formula  space group  system  theory  remark  result
Ti interstitial in hydrogenated amorphous silicon carbonitride (a-SiCN:H, 21 at.% H)  -  charge +1, mean over cells' lowest sites  r2SCAN meta-GGA  this method missed its lab check; the glass is a bond-switching model; the guest binds to a flaw of the glass in some cells  distance from Ti to its nearest neighbor 1.97 Å
AlN  P63mc  Ti on Al's site at the threading screw (c-type) dislocation, Burgers vector [0001], line along [0001], lowest core structure found, one defect per 10.0 Å of line  r2SCAN meta-GGA  -  d_min(Ti–X) in bulk, X = any neighboring atom, charge state +1 1.91 Å; Löwdin charge of Ti in the bulk, charge state +1 1.33 e